{"formula": "first transition state in the aqueous oxidation of the Si-Si bond of SiH(OH)-SiH2 in the ring SiH(OH)(SiH2)4 (a cluster model of amorphous silicon) by HO2⁻", "case": "3 further explicit waters, etchant at 1 mol/L, multistep oxidation; at this point: Si-O forms", "xc": "B3LYP-D4/C-PCM", "Si-Si distance (bond to the leaving group) [Å]": 2.359, "magnitude of the imaginary frequency [cm-1]": 93, "Si-O distance (forming bond) [Å]": 2.263, "angle between the forming bond and the bond to the leaving group [degrees]": 78}
{"formula": "amorphous mixed oxide of indium, gallium and zinc in the atomic proportions 1:2:1", "case": "O atom (bonded to 2 In and 1 Ga at 1.81 to 2.11 Å) (the lower in coupling of 2 such), defect-free, quenched sample 2", "xc": "r²SCAN with semicore states", "remark": "such values missed their lab check; a learned potential made the glass", "quadrupole coupling C_Q of ¹⁷O [MHz]": 5.03}
{"formula": "amorphous mixed oxide of indium, gallium and zinc in the atomic proportions 3:1:2", "case": "O atom (neighbours Zn at 1.90 Å (which has 4 O), In at 2.11 Å (4 O), In at 2.17 Å (6 O), In at 2.29 Å (5 O); 2.57 Å from the defect) at an O vacancy holding two H (charge 0; as two H on metals; the missing O was bonded to 2 In and 1 Ga; nearest metals Ga at 1.8 Å, In at 2.1 Å, In at 2.4 Å, Ga at 3.4 Å and Zn at 3.5 Å)", "xc": "r2SCAN", "remark": "not checked against measurements; a learned potential made the glass; with the core hole its sign may differ", "initial-state O 1s binding-energy shift (relative to its element's mean in the defect-free film) [eV]": -0.18, "initial-state O 1s binding-energy shift (relative to the same atom without the defect) [eV]": -0.56}
{"formula": "NiSi(010) (clean surface, Pnma indexing, b = shortest axis)", "case": "surface Ni atom (bonded to 4 Si, and to Cl of the adsorbate; 0.2 Å above the adsorbate-free surface's top heavy atom) beside reacted TaCl5 (split into Cl3Ta (on Ni and Si) and 2 × Cl (on Si)), coverage 0.89 per nm²", "xc": "r²SCAN ΔSCF on r²SCAN+rVV10 geometries", "remark": "its lab check passed, but had no case like this; the thin slab distorts; the surface is metastable, as it has a lower form; other products may be lower", "core-level Ni 2p3/2 binding-energy shift (relative to the substrate's own line) [eV]": -0.85, "initial-state part of the Ni 2p3/2 shift (relative to the substrate's own line) [eV]": -0.80, "final-state (screening) part of the Ni 2p3/2 shift (relative to the substrate's own line) [eV]": -0.05}
{"formula": "single gas-phase pair of neutral O and Hf atoms", "case": "lowest electronic state found, relative to the separate atoms", "xc": "scalar-relativistic PBE0", "remark": "not checked against measurements", "interaction energy (0.2 Å apart) [eV]": 9075.2, "interaction energy (0.25 Å apart) [eV]": 5534.8, "interaction energy (0.3 Å apart) [eV]": 3591.5, "interaction energy (0.35 Å apart) [eV]": 2399.0, "interaction energy (0.4 Å apart) [eV]": 1646.7, "interaction energy (0.45 Å apart) [eV]": 1163.7}
{"formula": "the fcc Cu(111) / 3 atomic planes of hcp Ti(0001) / 7 atomic planes of N-terminated rock-salt TiN(111) / fcc Cu(111) junction", "case": "listed from the bottom up, matched at 13:9:9:13 surface cells, strained by up to 2.1%, each crystal's close-packed rows turned from the last one's by 14° then 0° then 14°, the two leads aligned", "xc": "r2SCAN", "remark": "an idealized interface", "interlayer spacing (between the Ti and the TiN) [Å]": 1.16, "shortest Ti-N distance (between the Ti and the TiN) [Å]": 2.06, "shortest Ti-Ti distance (between the Ti and the TiN) [Å]": 2.92}
{"formula": "extra H atom at an interstitial site near the amorphous Al2O3/amorphous InGaZn4O7 interface", "case": "3.9 Å into the amorphous Al2O3 from interface 1, bonded to 1 O at charge +1, bonded to 2 Al at charge -1", "xc": "HISS", "remark": "one site in one model; one charge is only metastable; the same calculation in HSE06 missed its lab check", "transition level above valence band of amorphous InGaZn4O7 (+1/0) [eV]": 6.31, "transition level above valence band of amorphous InGaZn4O7 (+1/-1) [eV]": 4.29}
{"formula": "2×1-reconstructed Si(100) slab with both atoms of every dimer singly H-terminated", "case": "C atom (in C10H10Ni; bonded to H and 2 C, and to Si of the surface; one of 2 alike) of reacted NiCp2 (inserted into a surface Si-Si bond), coverage 0.85 per nm²", "xc": "r²SCAN ΔSCF on r²SCAN+rVV10 geometries", "remark": "its lab check passed, but had no case like this; other products may be lower", "core-level C 1s binding energy (from the vacuum level of the adsorbate-free surface, calibrated to one measured line) [eV]": 288.95}
{"formula": "ZrHfO4", "sg": "Cmmm", "case": "Ge dopant on a Zr site", "xc": "DD-RSH-CAM", "distance from the Ge atom to its nearest neighbour, O (charge +2) [Å]": 1.80, "displacement of the Ge atom from the lattice site (charge +2) [Å]": 0.32, "distance from the Ge atom to its nearest neighbour, O (charge +1) [Å]": 1.85, "displacement of the Ge atom from the lattice site (charge +1) [Å]": 0.18, "distance from the Ge atom to its nearest neighbour, O (charge 0) [Å]": 1.93, "displacement of the Ge atom from the lattice site (charge 0) [Å]": 0.00}
{"formula": "bixbyite In2O3", "sg": "Ia-3", "case": "diffusion of interstitial B, path: the lowest for long-range travel, charge +3", "xc": "HSE06", "remark": "not checked against measurements", "migration barrier [eV]": 1.89}
{"formula": "Rh3Si4", "sg": "Pnma", "xc": "RPBE//rev-vdW-DF2", "harmonic enthalpy of formation at 298 K [eV/atom]": -0.690}
{"formula": "AlSc", "sg": "Pm-3m", "case": "H bound to the Sc vacancy", "xc": "r²SCAN+rVV10 on rescaled r²SCAN geometries", "remark": "not checked against measurements", "log10 of the vacancies per host atom needed to trap half of the H (100 °C)": -2.0, "log10 of the vacancies per host atom needed to trap half of the H (400 °C)": -1.5, "log10 of the vacancies per host atom needed to trap half of the H (800 °C)": -1.2}